Calculations on ZnTe, doped with 10^19.42 cm⁻³ P, grown at 1000 °C with anion share 0.4 with HSE (33% exact exchange) defect energies in mass action yield a log10 of the holes per cm³ of 19.42, a log10 of the compensating charge per cm³ of 16.87 and a supersaturation of 0.00143 eV. Calculations on rhombohedral Ca$_2$Cd$_2$ZnO$_5$ [R$\bar{3}$m, no. 166] with HSE06 yield a calculated least direct gap of 2.77 eV. With r²SCAN+rVV10, we obtain for rhombohedral Ba$_5$Al$_4$Si$_4$H$_6$ [R3m, no. 160] a density of 3.82 g/cm³, an energy above competing phases of 12 meV/atom and a cohesive energy of 3.69 eV/atom. With r2SCAN, we obtain for AcIr4B4 [P-1] a volume of 14 Å³/atom. Calculations on rhombohedral Mg$_2$IrH$_7$ [R$\bar{3}$m, no. 166] with r2SCAN yield a volume of 10 Å³/atom. With r²SCAN+rVV10, we obtain for orthorhombic Ag$_2$PdO$_2$(001) [Immm, no. 71] a surface energy of 0.7 J/m2. Calculations on rhombohedral NaGaO$_2$ [R$\bar{3}$m, no. 166] with PBEsol yield a binding energy of a hydrogen-like donor of 47.70 meV, an orbital radius of a hydrogen-like donor of 14.2 Å and a static permittivity that screens a point charge of 10.6. With r²SCAN+rVV10, we obtain for hexagonal La$_2$Ni$_2$I [P6$_3$/mmc, no. 194] a density of 6.77 g/cm³, an energy above competing phases of -61 meV/atom, a cohesive energy of 4.72 eV/atom and a states at Fermi level of 0.84 per eV per atom. Calculations on hexagonal YAuS$_2$ [P6$_3$/mmc, no. 194] with HSE06 yield a calculated least direct gap of 3.00 eV. Calculations on BaPdP [P63/mmc] with r2SCAN yield a density of 6.23 g/cm³, an energy above competing phases of 32 meV/atom, a cohesive energy of 4.25 eV/atom and a states at Fermi level of 0.50 per eV per atom. Calculations on trigonal Ga$_4$As [P$\bar{3}$m1, no. 164] with r2SCAN yield a formation energy of 0.1 eV/atom. With r2SCAN, we obtain for trigonal RbBaBiF$_6$ [P3, no. 143] a density of 5.85 g/cm³, an energy above competing phases of 2 meV/atom and a cohesive energy of 4.40 eV/atom. Calculations on FeCoGa2 [I4/mmm] with r2SCAN yield a formation energy of -0.1 eV/atom. Calculations on monoclinic BiHgO$_2$Cl [C2/c, no. 15] with r²SCAN+rVV10 yield a formation energy of -1.0 eV/atom. With r²SCAN+rVV10, we obtain for the (20-21) surface of LuHSe [P-6m2] a surface energy of 1.3 J/m2. Calculations on KNbS2 [P63/mmc] with r²SCAN+rVV10 yield a density of 4.11 g/cm³, an energy above competing phases of -25 meV/atom and a cohesive energy of 4.89 eV/atom.